| crystal | theory | remark | reversible work per unit area to separate the interface into two free surfaces [J m⁻²] | work of adhesion (capped at twice the metal surface energy) [J m⁻²] | contact angle [°] |
|---|---|---|---|---|---|
| Nb(110) coating on polar orthorhombic hafnia-structured ZrO2(210) | r2SCAN+rVV10 | this method failed a lab check: a work of adhesion's change between two substrates | 1.73 | 1.73 | 107 |